According to HSE06 hybrid DFT, a neutral vacant Mn site in tetragonal Nb$_5$Mn [P4/mmm] (24-atom supercell) has a DOS near E$_F$ (about ±0.4 eV) of 0.879 states/eV per atom.